First-principles data

At the transition-state theory on HSE06-D3(BJ)//r²SCAN+rVV10 level, the reaction O-H* + Hf(NO3)4 → O-Hf(NO3)3* + HNO3 at a full inhibitor layer of aniline (bound by aniline + OH* → C6H6N* + H2O; 4.2 per nm²) on OH-terminated amorphous HfO₂ (6.7 OH nm⁻²) (1.19 nm² cell, gas at 10 Pa) (remark: not checked against measurements; a surface atom is drawn up, over an unknown barrier; from a constrained structure, not a true saddle; its electronic state is in doubt; one patch of a glass that a learned potential made; the top may be a constrained point on the way into the layer; with estimated vibrations) shows a log10(net TOF / s⁻¹) at 150 °C, without competing reactions of -30.5, a log10(net TOF / s⁻¹) at 250 °C, without competing reactions of -25.4 and a log10(net TOF / s⁻¹) at 350 °C, without competing reactions of -21.9.

At the transition-state theory on rev-vdW-DF2//r²SCAN+rVV10 level, the reaction AlEt3 → AlEt2* + Et* (AlEt3 = triethylaluminium) at a full inhibitor layer of butanethiol (bound by BuSH → C4H9S* + ½ H2; 6.1 per nm²) on bare W(110) surface (1.48 nm² cell, gas at 10 Pa) (remark: not checked against measurements; from a constrained structure, not a true saddle; the final products' energy is unknown; with estimated vibrations) shows a log10(net TOF / s⁻¹) at 150 °C, without competing reactions of -58.2, a log10(net TOF / s⁻¹) at 250 °C, without competing reactions of -47.7 and a log10(net TOF / s⁻¹) at 350 °C, without competing reactions of -40.6.

According to transition-state theory on r²SCAN+rVV10, the reaction OH* + Si(OH)(OtBu)3 → C12H27O4Si* + H2O (Si(OH)(OtBu)3 = tris(tert-butoxy)(hydroxy)silane) at a full inhibitor layer of (dimethylamino)trimethylsilane (bound by SiMe3(NMe2) + H* → SiC3H9* + C2H7N; 0.7 per nm²) on methylated amorphous SiO₂ with 2.8 Si-CH₃/nm² and 1.4 OH/nm² (model of SiOCH) (1.45 nm² cell, gas at 10 Pa) (remark: not checked against measurements; one patch of a glass that a learned potential made; the slab may have a lower form; with estimated vibrations) has a log10(net TOF / s⁻¹) at 150 °C, without competing reactions of -14.2, a log10(net TOF / s⁻¹) at 250 °C, without competing reactions of -12.2 and a log10(net TOF / s⁻¹) at 350 °C, without competing reactions of -10.8.

According to transition-state theory on r²SCAN+rVV10, the reaction [C5H7O2]* + Ru(tmm)(CO)3 → [C5H7O2]Ru(tmm)(CO)2* + CO (Ru(tmm)(CO)3 = tricarbonyl(trimethylenemethane)ruthenium) at a full inhibitor layer of acetylacetone (enol) (bound by Hacac → C5H7O2* + ½ H2; 3.3 per nm²), less one molecule per cell, on bare Mo(110) (1.54 nm² cell, gas at 10 Pa) (remark: not checked against measurements; from a constrained structure, not a true saddle; the constraint may raise the top; with estimated vibrations) has a log10(net TOF / s⁻¹) at 150 °C, without competing reactions of -7.7, a log10(net TOF / s⁻¹) at 250 °C, without competing reactions of -6.8 and a log10(net TOF / s⁻¹) at 350 °C, without competing reactions of -6.1.

According to transition-state theory on rev-vdW-DF2//r²SCAN+rVV10, the reaction [C4H4N]* + Mo(CO)6 → [C4H4N]Mo(CO)5* + CO at a full inhibitor layer of pyrrole (bound by pyrrole → C4H4N* + ½ H2; 3.9 per nm²) on bare TiN(100) (1.78 nm² cell, gas at 10 Pa) (remark: not checked against measurements; an unconfirmed saddle; other bonds change too; with estimated vibrations) has a log10(net TOF / s⁻¹) at 150 °C, without competing reactions of -12.7, a log10(net TOF / s⁻¹) at 250 °C, without competing reactions of -10.6 and a log10(net TOF / s⁻¹) at 350 °C, without competing reactions of -9.2.

At the transition-state theory on r²SCAN+rVV10 level, the reaction [C6H6N]H* + Hf(NMe2)4 → [C6H6N]Hf(NMe2)3* + HNMe2 (Hf(NMe2)4 = tetrakis(dimethylamido)hafnium) at a full inhibitor layer of aniline (bound by aniline → aniline*; 0.9 per nm²) on amorphous Al₂O₃ with a surface F density of 7.2 nm⁻² (1.11 nm² cell, gas at 10 Pa) (remark: not checked against measurements; an unconfirmed saddle; one patch of a glass that a learned potential made; the slab has a lower form; with estimated vibrations) shows a log10(net TOF / s⁻¹) at 150 °C, without competing reactions of 4.1, a log10(net TOF / s⁻¹) at 250 °C, without competing reactions of 4.0 and a log10(net TOF / s⁻¹) at 350 °C, without competing reactions of 3.2.

At the transition-state theory on optB88-vdW//r²SCAN+rVV10 level, the reaction Ir(MeCp)(chd) → Ir(chd)* + MeCp* (Ir(MeCp)(chd) = (1,3-cyclohexadiene)(methylcyclopentadienyl)iridium) on bare Cu(111) surface (0.88 nm² cell, gas at 10 Pa) (remark: r2SCAN+rVV10 missed its lab check on sticking probabilities; the product can fall back, so it assumes a further step that takes 1 s) shows a log10(net TOF / s⁻¹) at 150 °C, without competing reactions of -1.3, a log10(net TOF / s⁻¹) at 250 °C, without competing reactions of -2.4, a log10(net TOF / s⁻¹) at 350 °C, without competing reactions of -4.1 and a log10(net TOF / s⁻¹) at 450 °C, without competing reactions of -5.3.

At the transition-state theory on optB88-vdW//r²SCAN+rVV10 level, the reaction C7H18NSi* + H2O → SiMe3(NEt2) + OH* at a full inhibitor layer of (diethylamino)trimethylsilane (bound by SiMe3(NEt2) → SiC7H18N* + ½ H2; 1.9 per nm²) on bare Ru(0001) surface (1.57 nm² cell, gas at 10 Pa) (remark: r2SCAN+rVV10 missed its lab check on layers' densities and losses; includes a rearrangement of the surface; other bonds change too; the loss may only thin the layer) shows a log10(net TOF / s⁻¹) at 150 °C, without competing reactions of -5.6, a log10(net TOF / s⁻¹) at 250 °C, without competing reactions of -4.3, a log10(net TOF / s⁻¹) at 350 °C, without competing reactions of -3.4 and a log10(net TOF / s⁻¹) at 450 °C, without competing reactions of -2.7.

At the transition-state theory on rev-vdW-DF2//r²SCAN+rVV10 level, the reaction Co(C5H5)(CO)* + H2 → CoH(C5H5)(CO)* + H* (with that H on an atom that held the fragment) on amorphous Si3N4 with 4.3 NH2 and 4.3 NH per nm², carrying the product of CoCp(CO)2 → Co(C5H5)(CO)* + CO (1.16 nm² cell, gas at 10 Pa) (remark: not checked against measurements; a spin crossing wasn't calculated; from a constrained structure, not a true saddle; its edge-sharing tetrahedra may be unusually reactive; its electronic state is in doubt; one patch of a glass that a learned potential made; other bonds change too; the path runs on past a lower product; the precursor's own reaction is doubtful; the product can fall back, so it assumes a further step that takes 1 s; the slab has a lower form; with estimated vibrations) shows a log10(net TOF / s⁻¹) at 150 °C, without competing reactions of -12.4, a log10(net TOF / s⁻¹) at 250 °C, without competing reactions of -12.0, a log10(net TOF / s⁻¹) at 350 °C, without competing reactions of -11.8 and a log10(net TOF / s⁻¹) at 450 °C, without competing reactions of -11.6.

At the transition-state theory on r²SCAN+rVV10 level, the reaction C4H12NSi* → CH3* + C3H9NSi* at a full inhibitor layer of bis(dimethylamino)dimethylsilane (bound by SiMe2(NMe2)2 → SiC4H12N* + C2H6N*; 1.3 per nm²) on pristine C54-TiSi₂(001) (1.57 nm² cell) (remark: this method missed its lab check on layers' densities and losses; faster ways of decomposing weren't searched; the product can fall back, so it assumes a further step that takes 1 s; the products may lie far above their lowest places; the slab has a lower form; with estimated vibrations) shows a log10(net TOF / s⁻¹) at 150 °C, without competing reactions of -4.9, a log10(net TOF / s⁻¹) at 250 °C, without competing reactions of -4.1, a log10(net TOF / s⁻¹) at 350 °C, without competing reactions of -3.5 and a log10(net TOF / s⁻¹) at 450 °C, without competing reactions of -3.2.

According to transition-state theory on HSE06-D3(BJ)//r²SCAN+rVV10, the reaction Hf(MeCp)2Me(OMe) → HfC13H17O(Cl)* + CH3* (in which the surface's Si-Cl bond parts, with what it took from the surface in brackets; Hf(MeCp)2Me(OMe) = methoxo(methyl)bis(methylcyclopentadienyl)hafnium) on Si(100)-(2×1), with one Cl on each dimer atom (1.18 nm² cell, gas at 10 Pa) (remark: r2SCAN+rVV10 missed its lab check on sticking probabilities; a product has no bond to the surface, and might desorb; with estimated vibrations) has a log10(net TOF / s⁻¹) at 150 °C, without competing reactions of -17.3, a log10(net TOF / s⁻¹) at 250 °C, without competing reactions of -14.6, a log10(net TOF / s⁻¹) at 350 °C, without competing reactions of -12.7 and a log10(net TOF / s⁻¹) at 450 °C, without competing reactions of -11.3.